First-principles data

EAM (force field) predicts that Ag7Cu2 (space group R-3) has an atomic volume of 16.0 Å³ per atom. DFT-PBEsol gives the (010) surface of TaMoSi (space group Ima2) (12.0 Å film) a calculated E<sub>gap</sub> of 0.00 eV. hybrid DFT (HSE06) gives MgRh2Zn3 (space group P21/m) a mean density of states in a window of roughly ±0.4 eV centred on E<sub>F</sub> of 0.282 states/eV per atom. rVV10 gives a S<sub>Te</sub> center in PtTe (space group R-3m, no. 166) (1/14 substitution) a mean density of states in a window of roughly ±0.4 eV centred on E<sub>F</sub> of 0.503 states/eV per atom.